First-principles data

Task: estimate the r²SCAN result for Li_Ta in Ta (tantalum metal) in P4₂/mnm (most favorable crystallographically distinct site) (remark: not checked against measurements).
Answer: heat of solution of Li from bulk lithium 1.64 eV

Task: estimate the RPBE//r2SCAN+rVV10 result for a neutral As atom on C's site in H/diamond(110) (lateral cell area of 1.07 nm²) (remark: r2SCAN+rVV10 missed its lab check; a carrier lies partly on the slab's underside; its electronic state is in doubt).
Answer: ΔE(5→2) for segregation between atomic layers (negative if favourable) -0.97 eV, total-energy difference E_3 − E_5 for segregation from the fifth to the third atomic layer -0.25 eV, energy change on moving the substituent from the fifth atomic layer to the fourth (negative if favourable) -0.05 eV and segregation energy from the fifth atomic layer to the top atomic layer, with that site's H gone to the gas as ½ H2 (negative if favourable) -5.63 eV

Q: What does r²SCAN give for H diffusion along the Σ9 (114)[1-10] symmetric tilt grain boundary in fcc Rh (remark: this method missed its lab check)?
A: The Q = E_f + E_m along [1-10] (E_f = 0 if no defect must form) is 0.14 eV, the Q = E_f + E_m along [22-1] (E_f = 0 if no defect must form) is 0.60 eV, the minimum activation energy over directions, referenced to bulk diffusion is -0.23 eV and the activation energy in the easiest direction minus the bulk value, plus the segregation energy is -0.44 eV.

Q: What does transition-state theory on HSE06-D3(BJ)//r2SCAN+rVV10 give for the reaction OH* + AcOH → OAc* + H2O (surface group's replacement) on α-cristobalite SiO₂(101) slab with 4.9 single Si–OH groups per square nanometer of surface (lateral cell size 1.63 nm²) (remark: not checked against measurements)?
A: The log10 of the barrier-crossing rate in s⁻¹ per vacant site from the gas phase at 100 °C and 1 Torr is -5.0, the log10 of the barrier-crossing rate in s⁻¹ per vacant site from the gas phase at 200 °C and 1 Torr is -3.9, the log10 of the barrier-crossing rate in s⁻¹ per vacant site from the gas phase at 300 °C and 1 Torr is -3.1, the log10 of the barrier-crossing rate in s⁻¹ per vacant site from the gas phase at 400 °C and 1 Torr is -2.6, the common logarithm of the rate coefficient in s⁻¹ for reaction from the adsorbed state at T = 100 °C is -4.9 and the common logarithm of the rate coefficient in s⁻¹ for reaction from the adsorbed state at T = 200 °C is -1.3.

Q: What does r2SCAN+rVV10//rev-vdW-DF2 give for *CF₃C(O)O → *CF₂C(O)O + *F on Ir(111) predosed with oxygen to 5.8 atoms nm⁻² (lateral cell area: 1.03 nm²) (remark: not checked against measurements)?
A: The reaction energy for separately adsorbed reactants and products is 0.49 eV.

Q: What does HSE06 on r2SCAN geometries give for interstitial In in amorphous LaAlO₃ (mean over the most stable site of each cell) (remark: not checked against measurements; a learned potential made the glass)?
A: The (3+/+) level relative to the valence band maximum is 2.91 eV.

Task: estimate the r2SCAN on HSE06 geometries result for Ca_Ga in β-gallia (charge +1, spin 1, on the Ga site with 6 O at a mean 2.00 Å, about C1 symmetry, nucleus: Ga with 4 O at 1.81 to 1.88 Å, 4.99 Å from the atom with the most spin) (remark: the isotropic part lacks core polarization; in a test radical the isotropic part was over 25% off the all-electron value).
Answer: isotropic hf interaction constant a of ⁶⁹Ga -29.4 MHz and axial hyperfine coupling constant b of ⁶⁹Ga (with A∥ = a + 2b) -0.44 MHz

Task: estimate the rev-vdW-DF2//r2SCAN+rVV10 result for the ligand transfer F* + Sn(acac)2 → acac* + SnF(acac), which hands acac to the added Al atom (originally bonded to 5 F) on AlF₃/α-AlF₃(01-12) with one AlF₃ unit added (A = 1.92 nm² per surface cell) (remark: not checked against measurements).
Answer: energy of the lowest-energy bound state located relative to the separated reactants -2.79 eV

Q: What does LAK on r2SCAN geometries give for a Zn atom (bonded to 4 O at 1.92 to 2.08 Å) (the lower in coupling of 2 such) in amorphous oxide of Ga and Zn in the atomic ratio 1:5 (defect-free, melt-quenched sample 4) (remark: such values missed their lab check; a learned potential made the glass)?
A: The ⁶⁷Zn quadrupole coupling constant (C_Q) is -22.5 MHz.

Task: estimate the r2SCAN on HSE06 geometries result for the (Cuᵢ–Sr_Hf) defect complex in monoclinic hafnium dioxide (charge 0, spin 1/2, about C1 symmetry, nucleus: O with 1 Cu at 1.92 Å and 3 Hf at 2.13 to 2.20 Å, 1.92 Å from the atom with the most spin).
Answer: nuclear quadrupole coupling constant of ¹⁷O -3.30 MHz and net spin within the atom's Voronoi cell 0.107 electrons

Task: estimate the r2SCAN+rVV10 result for the band of the scissor of CH2 bonded to C and N (mixed with the antisymmetric deformation of CH3 bonded to C; 3 modes per cell) at the reacting site after the step Si-H* + Hf(NEt2)4 → Si-Hf(NEt2)3* + HNEt2 on 2×1-reconstructed (100) face of silicon with one hydrogen atom chemisorbed on every dimer atom (A_cell = 1.2 nm²) (remark: not checked against measurements; the product may have lower forms).
Answer: surface-normal component of the infrared intensity per cell 1.6 km/mol

Q: What does LAK on r2SCAN geometries give for an O atom (bonded to 1 In and 2 Ga; 3.20 Å from the defect) at an O vacancy (charge +2; the missing O was bonded to 1 In, 1 Ga and 1 Zn; nearest metals Zn at 2.5 Å, In at 2.8 Å, Ga at 2.9 Å, Ga at 3.2 Å and Zn at 3.3 Å) in amorphous In-Ga-Zn-O (In:Ga:Zn = 1:2:1) (remark: such values missed their lab check; a learned potential made the glass)?
A: The C_Q(¹⁷O) is 5.85 MHz.

Q: What does r2SCAN ΔSCF give for a Zn atom (neighbours O at 1.86, 1.89 and 1.96 Å; nearest metal Ga at 2.94 Å; 2.38 Å from the defect) at an O vacancy (charge +2; the missing O was bonded to 1 In and 2 Zn; nearest metals Zn at 2.0 Å, Zn at 2.4 Å, In at 2.7 Å, Ga at 3.1 Å and Ga at 3.5 Å) in amorphous In-Ga-Zn-O (In:Ga:Zn = 1:1:2) (remark: not checked against measurements; a learned potential made the glass; without the cell's charged background, about 0.2 eV higher per unit of positive charge)?
A: The ΔE_B(Zn 2p) with respect to the pristine-film Zn average is 0.97 eV.

Q: What does r²SCAN give for a free-standing 2.29 nm thick (100) film of ZrN (zirconium mononitride) in Fm-3m (10 atomic layers thick, [011] transport direction, T = 300 K) (remark: not checked against measurements)?
A: The Sharvin conductance per unit width is 30.8 G₀/nm, the ballistic electrical conductance divided by cross-section area is 1.04 ×10¹⁵ S/m², the area-normalized ballistic conductance relative to bulk is 0.923 and the relative conductivity σ/σ_bulk (constant-τ approximation, same τ for both) is 0.833.

Task: estimate the RPBE//rev-vdW-DF2 result for the reaction Ni(CH2CHCH2)(Cp)* → Ni(CH2CHCH)(Cp)* + H* on Ni/Si-terminated NiSi(111) precovered with 2.6 N(CH3)2 per nm² (lateral cell area: 1.16 nm²) (remark: the layer rearranges into a higher form than its reference, and a lower one may exist; the barrier may be too low, as DFT didn't follow the whole path; it binds differently on the clean surface).
Answer: ΔE_a,app (covered − clean), with gas-phase reference states 1.26 eV

Task: estimate the RPBE//r2SCAN+rVV10 result for the etch step *In + *OH + HF(g) → *In-F + H2O(g) (HF turning OH into H2O; once the site has reacted with 1 HF) on bare bixbyite In2O3(111) (1.78 nm² cell) (remark: not checked against measurements; the barrier may be largely the molecule's release from another site).
Answer: intrinsic activation barrier (referenced to the adsorbed reactants) 0.99 eV, TS energy relative to isolated reactants 0.37 eV and reverse barrier height measured from the adsorbed product state 0.41 eV

Task: estimate the PBEsol on HSE06 geometries result for Mg on Al's site next to a vacancy of Al in wurtzite AlN in P63mc (charge 0, spin 1, about Cs symmetry, nucleus: Al with 4 N at 1.85 to 1.90 Å, 4.65 Å from the atom with the most spin, mean of 2 alike) (remark: the ground state is unsure; may be spin-contaminated).
Answer: ²⁷Al quadrupolar coupling constant 3.63 MHz and net spin within the atom's Voronoi cell -0.003 electrons

Q: What does harmonic transition-state theory on RPBE//rev-vdW-DF2 give for the reaction CH₃OH* → CH₃* + OH* on Mo(110) precovered with 2.3 acac per nm² (1.75 nm² cell, acac: acetylacetonate) (remark: the layer has a lower arrangement that the search missed; the barrier may be too low, as DFT didn't follow the whole path)?
A: The log10 of the forward rate coefficient in s⁻¹ at 200 °C is 2.9, the log10 of the forward rate coefficient in s⁻¹ at 300 °C is 4.9, the log10 of the forward rate coefficient in s⁻¹ at 400 °C is 6.4 and the log10 of the unblocked reaction probability per gas-surface encounter at 300 °C (no blocking by the layer) is -13.3.

Task: estimate the r2SCAN+rVV10 result for antipolar orthorhombic (Pbca) Hf0.5Zr0.5O2 with Mg on 3.12% of the cation sites and Ta on 6.25% of the cation sites (stress-free, one quasi-random Zr15Hf14Ta2MgO64 cell).
Answer: ECN of Ta 6.7, mean bond distance of Ta to its bonded neighbours 2.049 Å, ECN of Hf 6.8, mean bond distance of Hf to its bonded neighbours 2.133 Å, ECN of Zr 6.8 and mean bond distance of Zr to its bonded neighbours 2.145 Å

Q: What does DD-PBE0 on HSE06 geometries give for Al on Zr's site next to Y on Zr's site in monoclinic ZrO2 in P21/c (charge -1, spin 1/2, about C1 symmetry) (remark: this charge is never the stable one)?
A: The combined contribution of all aluminum atoms to the net spin magnetisation is -0.01 electrons, the combined contribution of all oxygen atoms to the net spin magnetisation is 1.02 electrons, the combined contribution of all yttrium atoms to the net spin magnetisation is 0.01 electrons and the combined contribution of all zirconium atoms to the net spin magnetisation is -0.02 electrons.

Q: What does a collision-limit estimate on ωB97M-V//PBE0-D3(BJ) give for the gas-phase reaction ScCl3(py) → ScCl3 + pyridine (py: pyridine) (remark: not checked against measurements)?
A: The log10 of the upper-bound first-order rate constant (s⁻¹) in the high-pressure limit at 200 °C is -0.4, the log10 of the upper-bound first-order rate constant (s⁻¹) in the high-pressure limit at 300 °C is 2.8 and the log10 of the upper-bound first-order rate constant (s⁻¹) in the high-pressure limit at 400 °C is 5.1.

Q: What does PBE0-D3(BJ)//ωB97X-D3(BJ) give for the gas-phase reaction of the rhodium amidinate complex Rh(Me-amd)(CO)₂ with atomic chlorine to form Rh(CH₃NC(CH₃)NCH₂)(CO)₂ and HCl (Me-amd: N,N'-dimethylacetamidinate) (remark: the same calculation in ωB97M-V missed its lab check on activation energies; the saddle lies below the separated products)?
A: The H(TS) − H(separated reactants) at 298 K on the doublet (S = 1/2) surface is -79.7 kJ mol⁻¹.

Q: What does rev-vdW-DF2//r2SCAN+rVV10 give for the etch step *Ga + *NH2 + HF(g) + H2O(g) → *Ga-F + H2O(g) + NH3(g) (HF turning NH2 into NH3, with H2O as the proton's relay) on GaN(10-10), with one NH2 on each top Ga and one H on each top N (0.99 nm² cell) (remark: not checked against measurements)?
A: The energy change on co-adsorbing the two unreacted molecules (negative means bound) is -1.44 eV, the relative energy of the separated products (separated reactants = 0) is -0.73 eV, the reaction energy ΔE at the most favourable site found (isolated reactants to isolated products) is -0.90 eV and the final-state energy relative to the separated reactants (products still adsorbed) is -1.16 eV.

Q: What does harmonic transition-state theory on rev-vdW-DF2 give for the surface reaction N(CH₃)₂_ads → CH₃NCH₂_ads + H_ads on tetragonal MoSi₂(110) terminated by both Mo and Si atoms (remark: this method missed its lab check on barriers)?
A: The log10 of the forward rate coefficient in s⁻¹ at 200 °C is 3.3, the log10 of the forward rate coefficient in s⁻¹ at 300 °C is 4.8, the log10 of the forward rate coefficient in s⁻¹ at 400 °C is 5.9 and the log₁₀(k_−1/s⁻¹), reverse step, per site with θ = 1 for each reacting adsorbate, T = 300 °C is 1.9.

Q: What does PBEsol give for an isolated Ga adatom on W(100) (remark: the same calculation in r2SCAN+rVV10 missed its lab check on barriers)?
A: The adatom migration barrier for hopping in the most favorable direction is 1.270 eV, the activation energy for surface diffusion by hopping, second-lowest-barrier direction is 1.560 eV and the activation barrier for atomic exchange between the adatom and the surface layer is 1.864 eV.

Task: estimate the PBEsol ΔSCF on r2SCAN+rVV10 geometries result for an O atom (in CHO2; bonded to C; accepting 2 H bonds from O) of reacted HCOOH (split into CHO2 (on Zn) and H (on O)) on hydroxylated wurtzite ZnO(10-10), with 3.0 terminal OH, 3.0 bridging OH and 3.0 H2O per nm² (coverage 0.75 per nm²) (remark: not checked against measurements; other products may be lower).
Answer: O 1s binding energy minus that of O bonded to C in gaseous HCOOH -2.34 eV

Q: What does r2SCAN on HSE06 geometries give for the (S_As–Ga_As) defect complex in zinc blende gallium(III) arsenide in F-43m (charge 0, spin 1/2, about C1 symmetry, nucleus: As with 4 Ga at 2.45 to 2.49 Å, 3.94 Å from the atom with the most spin) (remark: sensitive to the k-mesh; the isotropic part lacks core polarization; in a test radical the isotropic part was over 25% off the all-electron value)?
A: The isotropic hyperfine coupling to arsenic-75 is 67.3 MHz and the axial component T of the As-75 hyperfine tensor (A∥ = a_iso + 2T) is 23.2 MHz.

Task: estimate the r²SCAN result for a Ga atom (bonded to 4 O; 3.87 Å from the defect) at an O vacancy with one H 2.1 Å away (charge -1; as H on metal; the missing O was bonded to 3 Ga; the metals nearest to the vacant site are Ga at 1.5 Å, Ga at 1.6 Å, Ga at 2.1 Å, Ga at 3.2 Å and Zn at 3.3 Å) in amorphous oxide of Ga and Zn in the atomic ratio 5:1 (remark: not checked against measurements; a learned potential made the glass; metals trap two of the electrons; without the cell's charged background, about 0.2 eV higher per unit of positive charge; with the core hole its sign may differ).
Answer: initial-state Ga 1s core-level shift (CLS) from the mean Ga binding energy in the defect-free film 0.15 eV and initial-state Ga 1s core-level shift (CLS) from the same atom's binding energy in the pristine structure -0.20 eV

Q: What does HSE06 on r2SCAN geometries give for an O atom (bonded to 2 In and 1 Ga; 2.57 Å from the defect) (the higher in coupling of 2 such) at interstitial H (charge +1; as a hydroxyl; nearest metals In at 2.7 Å, In at 2.7 Å, In at 2.8 Å, Ga at 3.1 Å and In at 3.5 Å) in amorphous oxide of In and Ga in the atomic ratio 3:1 (remark: such values missed their lab check; a learned potential made the glass)?
A: The C_Q(¹⁷O) is 6.48 MHz.

Task: estimate the HSE06 result for Ti_Zn in ordered ZnSe₀.₂₅S₀.₇₅ in P-43m (ordered phase of the alloy) (remark: less sure for a partly filled d or f shell; the host's gap may be too narrow; this method missed its lab check).
Answer: (2+/+) level relative to the valence band maximum 0.53 eV, (2+/+) level's depth below the conduction band minimum 2.50 eV, (+/0) level relative to the valence band maximum 1.73 eV and donor ionization energy (+/0) 1.31 eV

Task: estimate the PBEsol result for MgF2 in P42/mnm (rutile-type structure, in shear on (001) along [010], other stresses relaxed) (remark: not checked against measurements).
Answer: engineering shear strain γ_m corresponding to the stress maximum 33.7 %

Q: What does HSE06 give for Bi-site vanadium in paraguanajuatite (bismuth triselenide)?
A: The shortest V–Se bond length, q = 0 is 2.60 Å, the displacement of V from the lattice site in charge state 0 is 0.29 Å, the shortest V–Se bond length, q = -1 is 2.68 Å and the displacement of V from the lattice site in charge state -1 is 0.25 Å.